First-principles data

a regular Zn-O bond near the interface of amorphous HfO2 on amorphous InGa3Zn2O8, 0.3 Å into the amorphous HfO2 from interface 1, total charge 0, reaction: Zn-O + H2O → Zn-OH + H-O | HISS (remark: one path at one site in one model; an end point may not be fully relaxed; the path dips below its end; not checked against measurements) | energy of the final state relative to the neutral site alone and H2O in the gas 0.47 eV
the reaction N(CH3)2* → CH3NCH2* + H* on Si-terminated C54-TiSi2(111) precovered with 8.8 Si per nm², 1.36 nm² cell | harmonic transition-state theory on r2SCAN+rVV10//rev-vdW-DF2 (remark: the same calculation in rev-vdW-DF2 missed its lab check on clean surfaces' barriers) | log10 of the forward rate constant in s⁻¹ (200 °C) -2.3 | log10 of the forward rate constant in s⁻¹ (300 °C) 0.2 | log10 of the forward rate constant in s⁻¹ (400 °C) 2.0 | log10 of the backward rate constant in s⁻¹ (300 °C, per site at unit coverages) 3.5